First-principles data

- KAlS₂ (C2/c, monoclinic), (001) face, 10.1 Å thick layer: PBEsol ionization potential 5.70 eV
- Cd₃ZnS₃Se (Cm, monoclinic), (010) face, 8.1 Å thick layer: HISS ionization potential 7.00 eV
- Rb₂SrSn₂Se₄ (C2/m, monoclinic), (010) face, 4.2 Å thick layer: HSE06 ionization potential 4.81 eV
- Al3PAs2 (I-4m2), (100) surface, 6.0 Å film: HSE12 ionization potential 6.04 eV
- HfZr₃S₈ (P2/m, monoclinic), two-dimensional structure, number of layers: 1: r2SCAN+D3(BJ) ionization potential 6.77 eV
- Sb₂Te₃, two-dimensional structure: EV93 ionization potential 4.61 eV
- YSc₂InN₄ (Imma, orthorhombic), (110) face, 11.5 Å thick layer: PBEsol ionization potential 3.82 eV
- ScZrTaO₆ (P4₂nm, tetragonal), (100) face, 9.6 Å thick layer: r2SCAN ionization potential 8.01 eV
- Ge₈SeS₃Te₄, two-dimensional structure: PBEsol (remark: doubtful) ionization potential 4.25 eV
- AgGaSTe (Cc, monoclinic), (010) face, 8.4 Å thick layer: HISS ionization potential 6.23 eV
- SrNiH₆ (R3̄m, rhombohedral), (112̄0) face, 9.3 Å thick layer: HSE06 ionization potential 6.26 eV
- GaTaO₄ (C2/m, monoclinic), (110) face, 3.6 Å thick layer: HSE06 ionization potential 8.37 eV
- Tl3Cd2I7 (Pbam), (010) surface, 14.7 Å film: HSE06 ionization potential 6.23 eV
- YTaN₂O (Pmc2₁, orthorhombic), (110) face, 12.5 Å thick layer: HSEsol ionization potential 6.56 eV
- SnO₂ (Pnma, orthorhombic), (001) face, 11.3 Å thick layer: TASK ionization potential 8.49 eV [experimental value: SnO2 (P42/mnm): ionisation energy 8.6 eV]
- Hf₃Zr₂S₉Te, two-dimensional structure: optB88-vdW (remark: doubtful) ionization potential 5.35 eV
- FrAuSe (Cmcm, orthorhombic), (100) face, 10.9 Å thick layer: sX-LDA ionization potential 4.59 eV
- Pb₄SSeTe₂ (C2/m, monoclinic), (010) face, 8.8 Å thick layer: LDA ionization potential 4.77 eV
- GaBNP (C2/m), sheet, 1 layer: LDA ionization potential 5.79 eV
- ZrGeO₄ (I4₁/amd, tetragonal), (110) face, 7.1 Å thick layer: PBEsol ionization potential 7.68 eV
- Al2MoO6 (P42/mnm), (001) surface, 4.3 Å film: WC ionization potential 5.68 eV
- Pb2SnSeTe2 (P3m1), (11-20) surface, 4.4 Å film: HSE06 ionization potential 5.07 eV
- ZrReS₄, Nb-for-Re substitution in a sheet, 1 out of 6: PBEsol ionization potential 5.71 eV
- Sc₃InGaN₅ (Imm2, orthorhombic), (010) face, 6.8 Å thick layer: MS0 ionization potential 4.04 eV